Calculated properties

| compound | space group | case | theory | remark | result | observed |
|---|---|---|---|---|---|---|
| Na3AsTe4 | P-421c | - | DFT-PBE | - | density of states within about 0.4 eV of the Fermi energy 0.265 states/eV per atom | - |
| Sn3V2S8Se2 | P3m1 | under biaxial strain of -1.5% in the (0001) plane | PBE+D3(BJ) | - | density of states within about 0.4 eV of the Fermi energy 0.394 states/eV per atom; spin polarization around the Fermi energy 68.67 %; largest single-site spin moment (m_max) 1.179 μ_B; elastic strain energy 3.591 meV per atom; average in-plane stress (σ_xx + σ_yy)/2 (tensile > 0) -2.076 GPa | - |
| stannic selenide | Fd-3m | same cell size and shape as SnS2 | DFT (LDA) | - | density of states within about 0.4 eV of the Fermi energy 0.251 states/eV per atom | - |
| HfTi7Si8 | Pm | +1% uniaxial strain along [010] | WC | - | density of states within about 0.4 eV of the Fermi energy 0.402 states/eV per atom | - |
| Ru9Nb2Ta | Cmmm | under biaxial strain of +1.6% in the (100) plane | optB88-vdW | - | density of states within about 0.4 eV of the Fermi energy 1.163 states/eV per atom | - |
| HfTa2NbO8 | Imm2 | - | DFT-r2SCAN | - | density of states within about 0.4 eV of the Fermi energy 0.286 states/eV per atom | - |
| Zn3Mn | P4/mmm | - | revPBE | - | density of states within about 0.4 eV of the Fermi energy 0.423 states/eV per atom; largest single-site spin moment (m_max) 3.094 μ_B | Zn3Mn (α): ordered moment 2.5 μB (for Mn, neutron diffraction) |
| AlMg14Sb | P-6m2 | - | DFT-PBEsol | - | density of states within about 0.4 eV of the Fermi energy 0.404 states/eV per atom | - |
| Cu2La2PbO6 | I4/mmm | - | DFT-PBEsol | - | density of states within about 0.4 eV of the Fermi energy 0.172 states/eV per atom | - |
| Nb3TiO8 | Immm | under biaxial strain of -2% in the (001) plane | RPBE | - | density of states within about 0.4 eV of the Fermi energy 0.362 states/eV per atom | - |
| CoFeB | Pbcm | uniaxially strained by +1.5% along [001] | LAK | - | density of states within about 0.4 eV of the Fermi energy 0.476 states/eV per atom; spin polarization around the Fermi energy -48.77 %; largest single-site spin moment (m_max) 2.649 μ_B | - |
| CuBaF4 | Cmc21 | uniaxially strained by -2% along [001] | DFT (LDA) | doubtful | density of states within about 0.4 eV of the Fermi energy 0.299 states/eV per atom; elastic strain energy 1.403 meV per atom; uniaxial stress (tension positive) -1.919 GPa | - |